DFT results

* ZnPbSe2 (P4/mmm): DFT (PBEsol) refractive index at 193 nm 1.143, extinction coefficient at 193 nm 1.706
* Heusler VNi2Ga: DFT (PBEsol) refractive index at 193 nm 1.704
* coloradoite (mercury telluride), Sb incorporated on the Hg sublattice, 6.25% Sb doping: r²SCAN-L refractive index at 193 nm 1.396, extinction coefficient at 193 nm 2.061
* Pd3Si4 (C2/m): DFT (PBEsol) (remark: doubtful: two programs disagree under PBEsol) refractive index at 193 nm 1.638
* L12 AgCu3: DFT (PBEsol) (remark: doubtful: two programs disagree under PBEsol) refractive index at 193 nm 1.131
* YCu4Ga2 (I4/mmm): DFT (r2SCAN) refractive index at 193 nm 1.129, extinction coefficient at 193 nm 2.024
* Na3AsS4 (sodium thioarsenate) (Pmn21): DFT (PBEsol) (remark: doubtful: two programs disagree under PBEsol) refractive index at 193 nm 1.687
* PtCu3Al4 (Im-3m): DFT (r2SCAN) (remark: doubtful: two programs disagree under PBEsol) refractive index at 193 nm 1.441
* Sn4Zn4Te3Se5 (Cmm2): rev-vdW-DF2 refractive index at 193 nm 1.581, extinction coefficient at 193 nm 1.941
* SrBi2O6 (P-31m), Nb incorporated on the Bi sublattice, 16.7% Nb doping: DFT (PBEsol) (remark: doubtful: two programs disagree under PBEsol) refractive index at 193 nm 2.325
* CaRuO3 (Cmcm): rMS-RPBEl refractive index at 193 nm 1.954, extinction coefficient at 193 nm 1.409
* 2H-SiC (P63mc), S substituting for C, 1 in 18: DFT (r2SCAN) (remark: doubtful) refractive index at 193 nm 3.844
* Zn2HfO4 (Pbam): DFT (PBEsol) refractive index at 193 nm 2.103, extinction coefficient at 193 nm 1.477, long-wavelength refractive index (mean over directions) 2.155
* La2Pd5Pt3Al6 (Pm): DFT (r2SCAN) (remark: doubtful: two programs disagree under PBEsol) refractive index at 193 nm 1.636
* RuPt7Al8 (Pm-3m): DFT (r2SCAN) refractive index at 193 nm 2.293, extinction coefficient at 193 nm 1.596
* Na3TeF (Pm-3m), S incorporated on the Te sublattice, site fraction 1/8: MS-PBEl (remark: doubtful) refractive index at 193 nm 1.854, extinction coefficient at 193 nm 1.655